We ran MACE-MPA-0 (machine-learned potential) on InPtAu6 (I4/mmm) and found that its formation energy is -0.1 eV per atom.

When TaNiGa2 (P4/mmm) is calculated with PET-OMat-S (machine-learned potential), the formation energy is -0.2 eV per atom.

We ran HSE06+D3(BJ) on ZnAs₂Te (R3m, no. 160) and found that its formation energy is -0.1 eV per atom.

We ran LDA on Pt3Ni5Ge3Si5 (Cm) (remark: doubtful: it includes the strain energy of another functional's geometry) and found that its formation energy is -0.6 eV per atom.

When V₂WSi₆ (C222, no. 21) is calculated with PBEsol, the formation energy is -0.5 eV per atom.

When Cu4P2O9 (Pnma) is calculated with PBEsol (remark: doubtful), the formation energy is -1.4 eV per atom.

We ran WC on cubic perovskite barium metasilicate and found that its formation energy is -2.6 eV per atom. When BaSiO3 (P212121) is measured, the formation enthalpy is -1623.6 kJ/mol, or -3.3655 eV/atom (298 K).

When Zn2In2N2SO (Pm) is calculated with MS1, the formation energy is -0.4 eV per atom.